Computed values

| Compound | Functional | Remark | Energy at the step's foot relative to the terrace [eV] |
|---|---|---|---|
| a single Fe adatom at an A step (with a square microfacet) of Ru(0001) | RPBE | - | -0.849 |
| Ni monomer at an A step (square microfacet) on Al(111) | RPBE | the adatom is metastable, as it's lower once it enters or rearranges the surface | -1.015 |
| a single Hf adatom at a B step (with a triangular microfacet) of Pt(111) | PBEsol | the adatom is metastable, as it's lower once it enters or rearranges the surface | -1.233 |
| individual Hf adatom at the Rh(111) B-step with triangular microfacets | r2SCAN+rVV10 | the slab's magnetism may be an artefact | -0.906 |